r2SCAN gives Cd-substituted GaAs (F-43m, Ga-site dopant fraction 6.25%, dopant concentration 1.4×10²¹ cm⁻³) (neutral dopants in a periodic supercell, undoped r2SCAN lattice parameters, without SOC) (remark: not checked against measurements) a Fermi level depth below the valence band maximum (undoped host, rigid-band approximation, same hole concentration) of 0.348 eV and a DOS at the Fermi level in the rigid-band approximation (undoped host, same hole density) of 6.4e+21 per eV per cm³.
TASK on r2SCAN geometries gives heavily doped InAs (F-43m) with 1.56% substitution of In by Cd ([Cd] = 2.8×10²⁰ cm⁻³) (regular array of uncharged dopant atoms, r2SCAN+rVV10-optimized cell of the undoped host, spin-orbit effects omitted) (remark: not checked against measurements) a distance of E$_{F}$ below the VB edge (undoped host, equal number of holes, jellium countercharge) of 0.119 eV.
r2SCAN predicts that Si$_{3}$Ge:Al (P-4m2, [Al] = 7.5×10²⁰ cm⁻³, 6.25% of Ge sites) (non-SOC calculation, ordered alloy host at its undoped r2SCAN lattice constants, periodic neutral impurity array) (remark: not checked against measurements) has a distance of E$_{F}$ below the VB edge (undoped host, equal number of holes, jellium countercharge) of 0.284 eV.
r2SCAN gives heavily doped GaAs (F-43m) with 1.56% substitution of Ga by Mg ([Mg] = 3.4×10²⁰ cm⁻³) (neutral dopants in a periodic supercell, undoped r2SCAN lattice parameters, without SOC) (remark: not checked against measurements) a distance of E$_{F}$ below the VB edge (undoped host, equal number of holes, jellium countercharge) of 0.143 eV.
HSE06 on r2SCAN geometries gives Ga-site-doped GaN (P63mc, [Mg]/([Mg]+[Ga]) = 6.25%, N_Mg = 2.7×10²¹ cm⁻³) (neutral dopants in a periodic supercell, undoped r2SCAN lattice parameters, without SOC) (remark: not checked against measurements) a distance of E$_{F}$ below the VB edge (undoped host, equal number of holes, jellium countercharge) of 0.311 eV.
r2SCAN gives Si$_{3}$Ge (P-4m2) at a substitutional B doping level of 1.5×10²¹/cm³ (12.5% of Ge positions) (non-SOC calculation, ordered alloy host at its undoped r2SCAN lattice constants, periodic neutral impurity array) (remark: not checked against measurements) a penetration of the Fermi level into the valence band of 0.415 eV and a distance of the Fermi level below the bottom of the conduction band of 0.977 eV.
TASK on r2SCAN geometries gives GaAs (F-43m) with Cd on 1.56% of the Ga sites (3.4×10²⁰ cm⁻³) (periodic array of neutral dopants, at the undoped r2SCAN lattice, no spin-orbit coupling) (remark: not checked against measurements) a penetration of the Fermi level into the valence band of 0.142 eV and a distance of the Fermi level below the bottom of the conduction band of 1.632 eV.
TASK on r2SCAN geometries gives Al-substituted SiGe (F-43m, Si-site dopant fraction 6.25%, dopant concentration 1.5×10²¹ cm⁻³) (non-SOC calculation, ordered alloy host at its undoped r2SCAN lattice constants, periodic neutral impurity array) (remark: not checked against measurements) a distance of E$_{F}$ below the VB edge (undoped host, equal number of holes, jellium countercharge) of 0.499 eV.
HSE06 on r2SCAN+rVV10 geometries predicts that WSe$_{2}$ (2H polytype, P63/mmc) containing 6.7×10²⁰ As atoms per cm³ on 2.08% of its Se lattice sites (layered bulk, neutral dopants in a periodic supercell, undoped r2SCAN+rVV10 lattice parameters, without SOC) (remark: not checked against measurements) has a Fermi level depth below the valence band maximum (undoped host, rigid-band approximation, same hole concentration) of 0.295 eV and a DOS at the Fermi level in the rigid-band approximation (undoped host, same hole density) of 5.2e+21 per eV per cm³.
HSE06 on r2SCAN geometries gives 3C-SiC (F-43m) with B on 6.25% of the Si sites (3.0×10²¹ cm⁻³) (periodic array of neutral dopants, at the undoped r2SCAN lattice, no spin-orbit coupling) (remark: not checked against measurements) a distance of E$_{F}$ below the VB edge (undoped host, equal number of holes, jellium countercharge) of 0.294 eV.
r2SCAN gives Zn-substituted InAs (F-43m, In-site dopant fraction 6.25%, dopant concentration 1.1×10²¹ cm⁻³) (regular array of uncharged dopant atoms, r2SCAN+rVV10-optimized cell of the undoped host, spin-orbit effects omitted) (remark: not checked against measurements) a penetration of the Fermi level into the valence band of 0.273 eV and a distance of the Fermi level below the bottom of the conduction band of 0.417 eV.
HSE06 on r2SCAN geometries predicts that 4H-SiC (P63mc) with Ga on 2.78% of the Si sites (1.3×10²¹ cm⁻³) (periodic array of neutral dopants, site beside 4 C (hexagonal), at the undoped r2SCAN lattice, site symmetry 3m, no spin-orbit coupling) (remark: not checked against measurements; another form is close in energy, and other methods may prefer it) has a Fermi level depth below the valence band maximum (undoped host, rigid-band approximation, same hole concentration) of 0.204 eV and a DOS at the Fermi level in the rigid-band approximation (undoped host, same hole density) of 9.9e+21 per eV per cm³.